DFT results

We ran PET-OMat-S (machine-learned potential) on ordered EuSe1.5S0.5 (Imm2, no. 44) and found that its bulk modulus is 32 GPa.
When a (100)-oriented CoPdNi surface (C2/m, no. 12) (10.6 Å film) is calculated with EAM (force field), the E_surf is 1.7 J/m².
We ran DFT-PBEsol on full-Heusler MnCo2Si and found that its electronic density of states near the Fermi level (within about 0.4 eV) is 0.388 states/eV per atom, its electron spin polarization in an energy window around EF is 57.91 %, its highest spin magnetic moment among all atomic sites is 2.937 μ_B, its spin-orbit-induced magnetic anisotropy energy (positive for an easy axis) is 0.000 meV per atom, its E_MCA/V (easy axis positive) is 0.000 MJ/m³ and its M_orb for the most magnetic atomic species is 0.013 μ_B. In the lab, it shows an ordered moment of 3.57 μB (Heusler, for Mn). In the lab, MnCo2Si (phase not stated) shows a magnetic anisotropy constant of 0.009 MJ/m³ (cubic anisotropy, magnitude only, in-plane easy axis [110], (001) epitaxial annealed film, Brillouin light scattering).
We ran DFT (LDA) on a (001)-oriented zirconium monogermanide surface (Pnma, no. 62) (13.4 Å film) and found that its workfunction is 4.1 eV.
When In-site Cd (Cd_In) in barium indate (P4/mmm, no. 123) (1 in 8) is calculated with DFT-r2SCAN (remark: doubtful: the moment doesn't fit the electron count, so bands are partly filled on this k-mesh), the net spin magnetisation per cell is 0.556 μ_B and the highest spin magnetic moment among all atomic sites is 0.076 μ_B.
When Cs5AuAs2 (R-3m, no. 166) is calculated with DFT-PBEsol, the Debye characteristic temperature from elastic data is 109.5 K.
We ran PBE0 on a neutral B vacancy defect (Vac_B) in AlBN2 (P3m1, no. 156) (36-atom cell) (remark: doubtful: the moment doesn't fit the electron count, so bands are partly filled on this k-mesh) and found that its calculated largest gap near EF is 3.963 eV, its calculated HOMO-LUMO energy gap ΔEHL is 0.000 eV, its net spin magnetisation per cell is 1.5 μ_B and its highest spin magnetic moment among all atomic sites is 0.326 μ_B.
We ran DFT-r2SCAN on a neutral La vacancy defect (Vac_La) in Mg2LaZn4 (I4/mmm, no. 139) (28-atom cell) and found that its largest host-atom relaxation distance is 0.338 Å.
We ran r2SCAN+D3(BJ) on a sheet of Zr4Se3Te5 (Pm) (1 layer) (remark: doubtful: the average over energy may be far from the value at the Fermi level itself, and can even change the other way) and found that its electronic density of states near the Fermi level (within about 0.2 eV) is 0.169 states/eV per atom.
We ran MS-B86bl on a (001)-oriented ZrMoSi surface (Pnma, no. 62) (12.3 Å film) and found that its calculated Eg is 0.0 eV.
When a sheet of NbTe2 (P-6m2) (3 layers) is calculated with HSEsol, the calculated Eg is 0.0 eV. Experimentally, bulk NbTe2 (phase not stated) has a band gap of 0 eV (metallic, no gap).
We ran HISS on Mo6PtAl (P-4m2, no. 115) and found that its electronic density of states near the Fermi level (within about 0.4 eV) is 0.575 states/eV per atom.
We ran DFT-PBEsol on Mg-site Cu (Cu_Mg) in MgSc2MnO6 (R-3, no. 148) (1 in 4) (remark: doubtful) and found that its net spin magnetisation per cell is 11 μ_B and its highest spin magnetic moment among all atomic sites is 2.507 μ_B.
When a neutral Cr vacancy in 1T-CrTe2 (P-3m1) (27-atom cell, Cr-rich) is calculated with rev-vdW-DF2, the formation enthalpy is 1.6 eV.
We ran DFT-PBEsol on a (110)-oriented VCrMnGe surface (F-43m, no. 216) (4.1 Å film) (remark: doubtful) and found that its magnetization M is 0.7 Bohr magnetons per atom.
When SrZn2Ge2 (P4/nmm, no. 129) is calculated with DFT (LDA), the electronic density of states near the Fermi level (within about 0.2 eV) is 0.261 states/eV per atom.
When a (100)-oriented Pb4CdS5 surface (Immm, no. 71) (8.2 Å film) is calculated with DFT-HSE06, the calculated direct band gap is 2.128 eV.
When a neutral N vacancy defect (Vac_N) (site 2 of 4) in Zr4NbCN4 (R3m, no. 160) (30-atom cell, from the pure elements) is calculated with r2SCAN+D3(BJ), the formation enthalpy is 3.7 eV.
We ran DFT-r2SCAN on a neutral O vacancy defect (Vac_O) (site 2 of 2) in perovskite scandium chromite (40-atom cell) (remark: not the ground state) and found that its calculated largest gap near EF is 0.871 eV and its calculated HOMO-LUMO energy gap ΔEHL is 0.871 eV.
When BaPdGeSi2 (I4mm) is calculated with DFT-r2SCAN, the formation energy from the elements is -0.5 eV atom⁻¹.
We ran DFT-r2SCAN on ordered LaSe0.5S1.5 (Pc, no. 7) and found that its LaSe2–LaS2 mixing energy (P21/c endmembers as reference) is 0.575 meV per atom.
When the (110) surface of BaAg2Sb2 (P4/nmm) (4.8 Å film) is calculated with SevenNet-0 (machine-learned potential), the E_surf is 0.4 J/m².
We ran GW (G0W0@HSE06) on In3Bi2SbS6 (Cm, no. 8) and found that its calculated Eg is 1.4 eV.
When Sn substituting for Sb (site 3 of 4) in In3AlAs2Sb2 (Cm) (1 in 8) is calculated with DFT-PBEsol (remark: doubtful: it includes the strain energy of another functional's geometry), the energy of substitution is 0.8 eV.